DFT results

1. Al2Be2MgC3 in P-3m1, #164: r²SCAN bulk modulus B 161 GPa